Calculated properties

compound & symmetry & case & theory & remark & result \\
\hline
Ca$_{2}$IrSr & Cmcm, #63 & - & SOGGA11 & - & density of states within about 0.4 eV of the Fermi level 0.536 states/eV per atom \\
BaZn$_{2}$ (110) & Imma, #74 & 10.5 Å film & DFT-r2SCAN & doubtful: it includes the strain energy of another functional's geometry & surface energy 0.63 J/m² \\